DFT (PBEsol) gives Ba₄AcIn₂SnO₁₀ (P4/mmm, No. 123) a net spin moment of 0.00 Bohr magnetons per atom.
r2SCAN meta-GGA gives InSi₁₈As₆ (P1, No. 1) a bulk modulus B of 76 GPa.
r2SCAN meta-GGA gives the (2 0 1̄) facet of Na₁₂Nb₄O₁₅(O₂) (Cm, No. 8) a γ_surf of 0.71 J m⁻².
r2SCAN meta-GGA gives Ba7Ca8Ni(O2)16 (P1) a bulk modulus B of 82 GPa.